HSE06 (partly with r²SCAN force constants) + T-matrix predicts that Cd_Si in 4H-SiC (4H polytype, hexagonal (h) Si site, charge -2) (remark: not checked against measurements; the defect's scattering is probably a little low; a charged defect's resonance can depend on the cell's size; from a small supercell, whose images affect the defect strongly) has a lowest resonant phonon-scattering frequency (sharp or broad, from the scattering phase shifts) of 4.1 THz.